| Crystal | Case | Functional | Remark | Result |
|---|---|---|---|---|
| initially adsorbate-free p(2×2) asymmetric-dimer Si(100) slab with Cl added at an areal density of 10.2 nm⁻² | one impact of a neutral 25 eV Kr atom, normal incidence, aimed 0.1 Å from the highest Si atom, on a line passing 1.85 Å from an Cl 1.0 Å above the top and 0.10 Å from an Si at the top, slab at 0 K, depths below the host's highest atom, negative above it | r²SCAN molecular dynamics | one trajectory, not a mean | depth of the impinging particle after 1.3 fs of simulation time -4.38 Å; depth of the impinging particle after 9.8 fs of simulation time -3.74 Å; depth of the impinging particle after 18.5 fs of simulation time -3.09 Å; depth of the impinging particle after 27.4 fs of simulation time -2.44 Å; depth of the impinging particle after 37.8 fs of simulation time -1.81 Å; depth of the impinging particle after 43.2 fs of simulation time -1.58 Å |
| freestanding monolayer h-BN | one impact of a neutral 25 eV H atom, 0° incidence (along the surface normal), flight line 0.71 Å from B and 0.73 Å from N in the top plane, slab temperature 0 K, depth = distance below the highest host atom, negative if above | r²SCAN molecular dynamics | one trajectory, not a mean | depth of the impinging particle after 5.3 fs of simulation time 0.37 Å; depth of the impinging particle after 6.4 fs of simulation time 1.00 Å; depth of the impinging particle after 7.4 fs of simulation time 1.62 Å; depth of the impinging particle after 8.4 fs of simulation time 2.25 Å; depth of the impinging particle after 9.4 fs of simulation time 2.87 Å |
| clean W(110) | one impact of a neutral 25 eV Xe atom, normal incidence, aimed 0.1 Å from the topmost W atom, impact parameters 0.10 Å to top-layer W and 1.48 Å to W lying 2.1 Å below the top, slab temperature 0 K, depth measured from the topmost host atom (negative above it) | r²SCAN molecular dynamics | one trajectory, not a mean | depth of the impinging particle after 76.6 fs of simulation time -1.79 Å; depth of the impinging particle after 111.5 fs of simulation time -2.38 Å; depth of the impinging particle after 147.4 fs of simulation time -3.05 Å; depth of the impinging particle after 183.4 fs of simulation time -3.74 Å |
| α-cristobalite SiO₂(101) with 2.4 –O–Si(CH₃)₃ and 2.4 OH per nm² | one impact of a neutral 25 eV Ar atom, incident along the normal, on a line that passes 1.79 Å from H 0.4 Å above the top and 1.19 Å from H 0.1 Å below the top, slab at 0 K, depths below the host's highest atom, negative above it | r²SCAN molecular dynamics | one trajectory, not a mean | depth of the impinging particle after 38.1 fs of simulation time 0.80 Å; depth of the impinging particle after 44.5 fs of simulation time 1.43 Å; depth of the impinging particle after 61.5 fs of simulation time 2.79 Å; depth of the impinging particle after 83.7 fs of simulation time 2.90 Å; depth of the impinging particle after 158.7 fs of simulation time 1.22 Å; depth of the impinging particle after 259.2 fs of simulation time -0.60 Å |